{"formula": "wurtzite AlN", "sg": "P6₃mc, #186", "case": "Ag(Al), defect charge of -2", "xc": "DFT (r2SCAN)", "Ag self-force constant along the softest principal axis [eV/Å²]": 6.8, "on-site force constant of Ag along the intermediate principal axis [eV/Å²]": 6.8, "Ag self-force constant along the stiffest principal axis [eV/Å²]": 8.8}
{"formula": "hexagonal intermetallic YPdZn", "sg": "P6̄2m, #189", "case": "after r2SCAN structural relaxation", "xc": "hybrid DFT (HSE06)", "specific Sharvin conductance, (0001) plane [×10¹⁵ S/m²]": 0.640, "specific Sharvin conductance, (101̄0) plane [×10¹⁵ S/m²]": 0.385, "specific Sharvin conductance, (112̄0) plane [×10¹⁵ S/m²]": 0.378, "specific Sharvin conductance, (101̄1) plane [×10¹⁵ S/m²]": 0.624}
{"formula": "In-Ga-Zn oxide (amorphous, 4:2:3 metal atomic ratio)", "case": "In atom (with a share of the trapped electrons; neighbours O at 2.10, 2.11 and 2.16 Å; nearest metal Zn at 2.65 Å; 2.86 Å from the defect) at interstitial H (charge -1; as a hydroxyl; nearest metals In at 2.6 Å, In at 2.8 Å, Zn at 2.8 Å, In at 2.9 Å and Zn at 3.0 Å)", "xc": "LAK on r2SCAN geometries", "remark": "such values missed their lab check, which had only other elements; a learned potential made the glass; it may ionize in a larger cell; metals trap two of the electrons, and in HSE06 such forms are almost never as stable as charge +1", "¹¹⁵In quadrupolar coupling constant C_Q [MHz]": -266, "EFG tensor asymmetry": 0.52}
{"formula": "interstitial molecular H₂ in amorphous In-Ga-Zn-O with In:Ga:Zn of 2:1:1", "case": "void-adjacent site average", "xc": "hybrid DFT (HSE06)", "remark": "a learned potential made the glass; not checked against measurements", "minimum energy barrier for a single hop from H₂ to one H on a metal atom plus a hydroxyl, charge 0 [eV]": 0.53, "E_mig of the lowest-barrier single jump of H₂ at q = 0 [eV]": 0.97}
{"formula": "SnF₄(001)", "case": "reaction Sn* + F* + Al(CH3)3(g) → Sn(CH3)* + AlF(CH3)2(g) at a top Sn atom (originally bonded to 6 F), lateral cell area of 1.65 nm²", "xc": "ωB97M-V//r2SCAN+rVV10", "remark": "not checked against measurements", "reaction energy of the ligand's uptake [eV]": -2.08}
{"formula": "gas-phase dissociative ionization e⁻ + Rh(EtCp)(CO)2 → Rh(EtCp)(CO)⁺ + CO + 2 e⁻", "xc": "B2GP-PLYP-D3(BJ)//ωB97X-D3(BJ)", "remark": "not checked against measurements", "0 K thermochemical limit for the reaction [eV]": 9.18}
{"formula": "dangling O bond (O bonded to only one Hf) near the amorphous HfO₂/single-layer WSe₂ interface", "case": "d_int = 1.3 Å (in a-HfO₂, from interface #1)", "xc": "HSE06+D3(BJ)", "remark": "one site in one model; this method missed its lab check; includes rebonding", "configuration coordinate displacement ΔQ for the +1/-1 transition [amu^½ Å]": 31.4}
{"formula": "a regular Si-O bond near the interface of orthorhombic Hf0.5Zr0.5O2(100) on amorphous SiO2", "case": "0.6 Å into the amorphous SiO2 from interface 1, total charge 0, reaction: among the atoms of Si-O + HF, a step that breaks Hf-O, Hf-O, Si-O, Si-F and O-H and forms Hf-O, Hf-O, Si-F, Si-O and O-H", "xc": "HISS", "remark": "one path at one site in one model; a more direct path may be much lower; may include a change elsewhere in the stack; more than one step, with one saddle converged; not checked against measurements", "activation barrier in the forward direction [eV]": 2.27, "back-reaction barrier, Eb,rev [eV]": 0.19}
{"formula": "electron-impact fragmentation of CH₂FBr gas into the cation CH₂F⁺ and the atomic anion Br⁻", "xc": "B2GP-PLYP-D3(BJ)//ωB97X-D3(BJ)", "remark": "not checked against measurements", "0 K thermochemical limit for the reaction [eV]": 8.62}
{"formula": "hexagonal Ru", "sg": "P6₃/mmc, #194", "case": "step along the [1̄21̄0] direction, of the type produced by an offcut toward (0001), on the (101̄1)-oriented surface, (101̄2) vicinal slab, no reconstruction, step height 1 layer, terrace width 6.0 Å, short first interlayer spacing on the terrace, lowest-energy step-edge termination (PBEsol), minimum coordination number 7 at Ru", "xc": "r2SCAN+rVV10 on rescaled PBEsol geometries", "remark": "this method missed its lab check; depends on the convention for the terraces' area, here their perpendicular projection", "formation energy per step-edge period [meV]": 403, "step energy per unit length [meV/Å]": 149.2}
{"formula": "diamond cubic Si", "sg": "Fd-3m", "case": "interstitial Ar, neutral, 1e20 defects/cm³", "xc": "PBEsol (partly with r2SCAN force constants) + T-matrix and Boltzmann transport", "remark": "the same calculation in r2SCAN missed its lab check", "average phonon-defect scattering rate at 1 THz due to force-constant changes only [ns⁻¹]": 0.074, "average phonon-defect scattering rate at 1.5 THz due to force-constant changes only [ns⁻¹]": 0.38, "average phonon-defect scattering rate at 2 THz due to force-constant changes only [ns⁻¹]": 1.3, "average phonon-defect scattering rate at 3 THz due to force-constant changes only [ns⁻¹]": 27, "average phonon-defect scattering rate at 4 THz due to force-constant changes only [ns⁻¹]": 87, "average phonon-defect scattering rate at 6 THz due to force-constant changes only [ns⁻¹]": 140}
{"formula": "diamond-cubic Ge", "case": "Liᵢ, q = +1, defect density 1×10²⁰ cm⁻³, without phonon-carrier scattering", "xc": "r2SCAN + T-matrix and Boltzmann transport", "remark": "this method missed its lab check on dopants that give free carriers", "average phonon-defect scattering rate at 0.5 THz due to force-constant changes only [ns⁻¹]": 0.0011, "average phonon-defect scattering rate at 1 THz due to force-constant changes only [ns⁻¹]": 0.024, "average phonon-defect scattering rate at 1.5 THz due to force-constant changes only [ns⁻¹]": 0.20, "average phonon-defect scattering rate at 2 THz due to force-constant changes only [ns⁻¹]": 3.6, "average phonon-defect scattering rate at 3 THz due to force-constant changes only [ns⁻¹]": 19, "average phonon-defect scattering rate at 4 THz due to force-constant changes only [ns⁻¹]": 15}
{"formula": "iPrOH adsorbed on bare C54-TiSi2(001)", "case": "molecular adsorbate, areal density 0.64 nm⁻²", "xc": "r2SCAN+rVV10", "remark": "not checked against measurements; the thin slab distorts; the surface is metastable, as it has a lower form", "Ead (negative values indicate attraction to the surface) [eV]": -1.31}
{"formula": "tetragonal (P42/nmc) ZrO2 with Gd on 12.5% of the cation sites, Si on 6.25% of the cation sites and compensating vacancies on 3.12% of the O sites", "case": "stress-free, one quasi-random Zr26Gd4Si2O62 cell", "xc": "r2SCAN+rVV10", "remark": "this method missed its lab check; the polar phase is strongly distorted; the tetragonal cell is distorted, and is tetragonal only on average", "relative energy (polar Pca2_1 phase = 0) [meV per formula unit]": -67.7}
{"formula": "methylated a-SiO₂ (SiOCH model) with 2.8 Si-CH₃ and 1.4 OH per nm²", "case": "tris(acetylacetonato)iridium adsorbed on a full inhibitor layer of (dimethylamino)trimethylsilane (bound by SiMe3(NMe2) + H* → SiC3H9* + C2H7N; 0.7 per nm²), lateral cell area: 1.45 nm²", "xc": "transition-state theory on HSE06-D3(BJ)//r2SCAN+rVV10", "remark": "not checked against measurements; crowded by its periodic images; one patch of a glass that a learned potential made; the slab may have a lower form; with estimated vibrations", "Arrhenius activation energy Ea,des for desorption of the intact molecule, T = 250 °C [eV]": 1.05, "log10 of the rate coefficient for molecular desorption in s⁻¹ at 150 °C": 6.4, "log10 of the rate coefficient for molecular desorption in s⁻¹ at 250 °C": 8.8, "log10 of the rate coefficient for molecular desorption in s⁻¹ at 350 °C": 10.4}
{"formula": "gas-phase reaction GaMe2(iPr) → GaHMe2 + propene", "xc": "PBE0-D3(BJ)", "remark": "the same calculation in ωB97M-V missed its lab check", "enthalpy of activation at 298 K (one step) [kJ mol⁻¹]": 140.0, "molar entropy of activation for one step at 298 K and 1 bar [J/(mol K)]": -24}
{"formula": "single hydrogen atom at an oxygen vacancy site in amorphous In-Ga-Zn oxide, cation ratio In:Ga:Zn = 1:1:4", "case": "net charge 0, bond lengths: H-In 1.78/2.12 Å, H-Zn 2.19 Å, closest H-O contact: 2.26 Å", "xc": "DFT (r2SCAN)", "remark": "a learned potential made the glass", "Bader charge on H [e]": -0.43}
{"formula": "Σ3 [11̄0] (110)_1/(114)_2 asymmetric tilt boundary in a bcc Ta bicrystal", "xc": "DFT (r2SCAN)", "remark": "not checked against measurements; may depend on the cell's size", "W_sep (to plain, relaxed crystal faces) [J/m²]": 4.39}
{"formula": "a-GaZnO (Ga:Zn = 1:5)", "case": "Zn atom (bonded to 4 O at 1.91 to 1.97 Å), quenched, defect-free, sample ID 1", "xc": "LAK on r2SCAN geometries", "remark": "such values missed their lab check; a learned potential made the glass", "⁶⁷Zn C_Q [MHz]": -19.1}
{"formula": "BF₂-OSi(OH)₃ + H₃O⁺ acid hydrolysis reaction in water (B-O cleavage, borosilicate glass cluster model)", "case": "3 extra explicit H2O, [etchant] = 1 M, associative pathway", "xc": "r2SCAN-D4/SMD//B3LYP-D4", "remark": "this method missed its lab check; probably too high, as the hydronium must stay beside the bond", "Gibbs free energy of the reactant complex relative to the separated reactants at 25 °C [kJ mol⁻¹]": 25.7, "ΔG‡(TS1) vs. separated reactants (B–O formation + H transfer, 25 °C) [kJ mol⁻¹]": 23.7, "free energy of intermediate 1 (adduct) at 25 °C with respect to the separated reactants [kJ mol⁻¹]": -0.4, "free energy of intermediate 2 (an adduct) with respect to the isolated reactants at 25 °C [kJ mol⁻¹]": 6.0, "product-complex free energy at 25 °C, referenced to the free reactants [kJ mol⁻¹]": 7.2}
{"formula": "isolated system of one neutral boron atom and one neutral iridium atom", "case": "lowest electronic state found, head-on collision, vs. center-of-mass energy", "xc": "scalar-relativistic PBE0", "remark": "not checked against measurements; lacks spin-orbit coupling, which matters here", "minimum interatomic separation R_min in a collision at 1 eV [Å]": 1.319, "minimum interatomic separation R_min in a collision at 3 eV [Å]": 1.276, "minimum interatomic separation R_min in a collision at 10 eV [Å]": 1.176, "minimum interatomic separation R_min in a collision at 30 eV [Å]": 1.027, "minimum interatomic separation R_min in a collision at 100 eV [Å]": 0.821, "minimum interatomic separation R_min in a collision at 300 eV [Å]": 0.619}
{"formula": "gas-phase dissociative electron attachment e⁻ + HfMeF3 → HfMeF2 + F⁻", "xc": "CCSD(T)//ωB97X-D3(BJ)", "remark": "not checked against measurements", "0 K thermochemical limit for the reaction [eV]": 3.80}
{"formula": "MoF4 adsorbed on Si-terminated Mo3Si(110)", "xc": "detailed balance with unit sticking on r2SCAN+rVV10//rev-vdW-DF2", "remark": "the same calculation in rev-vdW-DF2 missed its lab check on binding energies; a bond is so stretched that an adsorbate may be little more than its pieces", "log10(k_des/s⁻¹) at 200 °C": -15.5, "log10(k_des/s⁻¹) at 300 °C": -9.5, "log10(k_des/s⁻¹) at 400 °C": -5.3}
{"formula": "unimolecular decomposition Zr(SiH₃)Cl₃⁻ → Cl + Zr(SiH₃)Cl₂⁻ in vacuum", "xc": "ωB97M-V//ωB97X-D3(BJ)", "remark": "not checked against measurements", "dissociation energy D_0 [eV]": 5.18}
{"formula": "boron replacing one molybdenum atom 2.3 Å below the tetragonal MoSi₂(110) surface terminated by molybdenum and silicon", "case": "relaxed B position: off-site", "xc": "rev-vdW-DF2", "remark": "this method missed its lab check on pure metals; metastable, as the impurity lies lower away from the site; reference state: metastable, as the impurity lies lower away from the site", "seg. energy (ref. like site at depth 4.6 Å, negative favors this site) [eV]": -0.91}
{"formula": "gaseous NHiPr", "case": "name: isopropylaminyl radical", "xc": "ωB97M-V//ωB97X-D3(BJ)", "remark": "spin-contaminated", "ΔE_relax (cation, neutral geometry → rearranged cation geometry) [eV]": -5.25}
{"formula": "cubic zinc sulfide (ZnS)", "sg": "F4̄3m, #216", "case": "undissociated screw dislocation, Burgers vector 1/2⟨110⟩, line along ⟨110⟩, core structure: shuffle set, in the middle of a six-membered ring, dipole array with cores 19 Å apart", "xc": "HSE06 on r2SCAN geometries", "remark": "not checked against measurements", "dislocation energy per unit length, including core and elastic contributions [eV/Å]": 0.588}
{"formula": "gas-phase reaction B(NEtMe)3 + H2O → B(NEtMe)2(OH) + HNEtMe", "xc": "ωB97M-V//PBE0-D3(BJ)", "remark": "not checked against measurements; the barrier from the reactants' complex may be much higher", "apparent enthalpy barrier of the single step at 298 K, relative to infinitely separated reactants [kJ mol⁻¹]": 98.9, "activation Gibbs energy ΔG‡ at 298 K and 1 bar for a single step, with separated reactants as the zero of energy [kJ mol⁻¹]": 143, "activation Gibbs energy ΔG‡ at 500 K and 1 bar for a single step, with separated reactants as the zero of energy [kJ mol⁻¹]": 174, "activation Gibbs energy ΔG‡ at 700 K and 1 bar for a single step, with separated reactants as the zero of energy [kJ mol⁻¹]": 204}
{"formula": "amorphous AlOF", "case": "reaction AlBr* + F* + SiBr4(g) → AlBr2* + SiFBr3(g) at a top Al atom (originally bonded to 4 F and 2 O), in a rebuilt form of the surface, 1.39 nm² cell", "xc": "RPBE//r2SCAN+rVV10", "remark": "not checked against measurements; a state may be metastable; one site of one small amorphous model", "reaction energy of the ligand's uptake [eV]": 0.24}
{"formula": "zinc blende Ge₀.₅Si₀.₅", "case": "Ta(Si), ordered structure, charge state +1, off-center Ta resembling an interstitial–vacancy pair, free-carrier scattering neglected, defect concentration 1 × 10²⁰ cm⁻³", "xc": "r2SCAN + T-matrix and Boltzmann transport", "remark": "this method missed its lab check on dopants that give free carriers; the real, disordered material conducts heat much less well", "mean phonon-defect scattering rate τ⁻¹ at a frequency of 0.5 THz [ns⁻¹]": 0.079, "mean phonon-defect scattering rate τ⁻¹ at a frequency of 1 THz [ns⁻¹]": 1.6, "mean phonon-defect scattering rate τ⁻¹ at a frequency of 1.5 THz [ns⁻¹]": 17, "mean phonon-defect scattering rate τ⁻¹ at a frequency of 2 THz [ns⁻¹]": 140, "mean phonon-defect scattering rate τ⁻¹ at a frequency of 3 THz [ns⁻¹]": 140, "mean phonon-defect scattering rate τ⁻¹ at a frequency of 4 THz [ns⁻¹]": 180}
{"formula": "sinoite (Si₂N₂O)", "case": "(N(O)–Hᵢ) defect complex, charge -1, spin 1/2, about Cs symmetry, nucleus: H with 1 N at 1.03 Å, part of the defect, 2.42 Å from the atom with the most spin", "xc": "hybrid DFT (HSE06)", "remark": "this charge is never the stable one", "weakest principal component of the ¹H hyperfine interaction [MHz]": 152, "¹H A-tensor principal component of second-largest magnitude [MHz]": 152, "strongest principal component of the ¹H hyperfine interaction [MHz]": 155}
{"formula": "the gas-phase dissociation HNO3⁺ (in loosely held pieces) → NO3⁺ (as loosely held pieces) + H", "case": "parent molecule: nitric acid", "xc": "ωB97M-V//ωB97X-D3(BJ)", "remark": "not checked against measurements", "dissociation energy D_0 [eV]": 4.70}